DFT results

At the GFN1-xTB (tight binding) level, titanium dioxide [No. 154] (+1.6% biaxial strain parallel to (0001), zero out-of-plane strain) shows a calculated band gap of 3.09 eV. As measured, unstrained TiO2 (phase not stated) has a band gap of 3.2 eV (bulk).
According to GW (G₀W₀@PBE), thallium chloride [No. 221] has a calculated band gap of 3.21 eV. Experimentally, it has a band gap of 3.2 eV (cubic).
At the HSE06@PBE level, Ga6Al2NP7 [Pm] (-1.6% biaxial strain in the (100) plane) shows a calculated band gap of 1.43 eV.
At the GW (G₀W₀@PBE) level, tungsten disulfide [No. 194] (biaxially strained by +1.5% in the (0001) plane) (remark: doubtful: the step to a band edge, which was taken from another method's bands, may not hold here) shows a calculated band gap of 1.32 eV. When unstrained WS2 (P63/mmc) is measured, the band gap is 1.35 eV (indirect, bulk).
According to PBE0@PBE, ZrTeO₄ [No. 65] has a calculated band gap of 2.76 eV.
At the HSE06@PBE level, ordered Sn₀.₀₆₂₅Ge₀.₃₁₂₅Si₀.₆₂₅ [No. 1] (ε_[010] = -2.4%, uniaxial) (remark: doubtful: the k-points may have missed a band edge, or a crossing of bands) shows a calculated band gap of 0.81 eV.
According to DFT-LDA, KLiO [No. 139] has a calculated band gap of 1.54 eV.
According to DFT (PBE), Hf₂ZrSe₆ [No. 71] has a calculated band gap of 0.00 eV.
According to DFT (PBE), PdNiSi₂ [No. 31] (ε_[010] = -3%, uniaxial) has a calculated band gap of 0.00 eV.
According to DFT-LDA, ordered GaP₀.₇₅As₀.₂₅ [No. 121] has a calculated band gap of 1.30 eV. In experiments on GaP0.75As0.25 (alloy, F-43m), the band gap is 2.12 eV (300 K, indirect, single-crystal epitaxial film, optical measurement).
At the HSE06 hybrid DFT level, Ba₂MnHgS₄ [No. 123] shows a calculated band gap of 0.00 eV.
According to PBE0@PBE, Pb8SSe4Te3 [P3m1] has a calculated band gap of 2.02 eV.